According to HSE06, Pt on Ga's site in beta-Ga2O3 [C2/m] (on the 4i site with 6 O neighbours at a mean 2.00 Å) (remark: spin-orbit coupling matters here, and is left out; less sure for a partly filled d or f shell; a lower state may be missing; the host's gap may be too narrow) has a trap level E_t − E_v (+1/0) of 3.54 eV, a trap depth E_c − E_t (+1/0) of 0.69 eV, a trap level E_t − E_v (0/-1) of 4.04 eV and a trap depth E_c − E_t (0/-1) of 0.18 eV.
According to r2SCAN with HSE06 band edges, the Sb_Sr defect in Aurivillius-phase strontium bismuth tantalate [Cmc2_1] (remark: the host's gap is unsure) has a trap level E_t − E_v (+3/+1) of 1.39 eV and a trap depth E_c − E_t (+3/+1) of 2.38 eV.
At the G0W0@r2SCAN + r2SCAN relaxation energies level, the Er_Si defect in alpha-silicon nitride (on the 6c site with 4 N neighbours at a mean 1.74 Å) (remark: a charge may not be stable; the host's gap may be too narrow; not converged with the cell's size; not checked against measurements; 4f levels left out) shows a trap level E_t − E_v (+1/0) of 1.86 eV and a trap level E_t − E_v (0/-1) of 1.29 eV.
According to DD-RSH-CAM, the Li_Cd defect in cubic cadmium sulfide [F-43m] (remark: this method missed its lab check) has a trap level E_t − E_v (+1/-1) of 0.77 eV and a trap depth E_c − E_t (+1/-1) of 1.91 eV.
According to HSE06, the Hf_Mg defect in rutile magnesium fluoride (remark: spin-orbit coupling matters here, and is left out; less sure for a partly filled d or f shell; the host's gap may be too narrow) has a trap level E_t − E_v (+2/+1) of 6.07 eV, a trap depth E_c − E_t (+2/+1) of 3.40 eV, a trap level E_t − E_v (+1/0) of 8.47 eV, a trap depth E_c − E_t (+1/0) of 1.00 eV, a trap level E_t − E_v (0/-1) of 8.89 eV and a trap depth E_c − E_t (0/-1) of 0.58 eV.
At the r2SCAN+rVV10 level, Cd-for-W substitution in a freestanding 2H-phase WSe2 monolayer (remark: such values missed their lab check) shows a trap level E_t − E_v (+1/0) of 0.06 eV, a trap depth E_c − E_t (+1/0) of 1.65 eV, an ε(+1/0) vs. vacuum of -5.29 eV, a trap level E_t − E_v (0/-1) of 0.87 eV, a trap depth E_c − E_t (0/-1) of 0.83 eV and an ε(0/-1) vs. vacuum of -4.47 eV.
At the rev-vdW-DF2 level, Sb-for-W substitution in a freestanding 2H-phase WS2 monolayer (remark: such values missed their lab check) shows a trap level E_t − E_v (+1/0) of -0.07 eV, a trap depth E_c − E_t (+1/0) of 1.93 eV, an ε(+1/0) vs. vacuum of -6.00 eV, a trap level E_t − E_v (0/-1) of 0.85 eV, a trap depth E_c − E_t (0/-1) of 1.02 eV and an ε(0/-1) vs. vacuum of -5.08 eV.
According to HSE06, the Cu_Ge defect in orthorhombic germanium selenide (remark: may be too deep; less sure for a partly filled d or f shell; this method missed its lab check) has a trap level E_t − E_v (0/-1) of 0.06 eV and a trap depth E_c − E_t (0/-1) of 1.31 eV.
According to HSE06 + a hydrogenic model with r2SCAN's band mass, the As_Si defect in diamond cubic silicon (remark: this method missed its lab check) has a trap level E_t − E_v (+1/0) of 1.11 eV and a trap depth E_c − E_t (+1/0) of 0.03 eV. Experimentally, Si (Fd-3m) has a defect level below the conduction band of 53 meV (for As, shallow donor). Experimentally, Si (diamond, Fd-3m) has a defect level below the conduction band of 0.054 eV (for As, donor).
According to HSE06, Br on O's site in bixbyite In2O3 [Ia-3] (in its lowest form at each charge) (remark: not checked against measurements) has a trap level E_t − E_v (+2/+1) of 0.37 eV, a dε(+2/+1)/dP, referenced to the VBM of -9 meV/GPa and a pressure coefficient of E_C − ε(+2/+1) of 46 meV/GPa.
According to DD-RSH-CAM, the H_i defect in alpha-gallium nitride (remark: this method missed its lab check) has a trap level E_t − E_v (+1/-1) of 3.25 eV and a trap depth E_c − E_t (+1/-1) of 0.39 eV.
According to DD-PBE0 on r2SCAN geometries, an interstitial metal atom, Tl, in organosilicate low-k dielectric (SiCOH) with [CH3]/[Si] = 2/3 (mean over cells' lowest sites) (remark: not checked against measurements; the glass is a bond-switching model) has a trap level E_t − E_v (+1/0) of 7.04 eV.